Crystal  Method  Remark  Electron Schottky barrier [eV]  Hole Schottky barrier [eV]  experiment
ZnSiN2(100) covered by YH2(111)  r2SCAN+rVV10 with HSE06 band edges  this method failed a lab check: a barrier's change between two metals on one substrate  1.74  3.14  -
Cr on Si(001)  r2SCAN with HSE06 band edges  -  0.488  0.631  Cr on Si: Schottky barrier for electrons = 0.61 eV (thick diode, I-V), Schottky barrier for holes = 0.5 eV (300 K)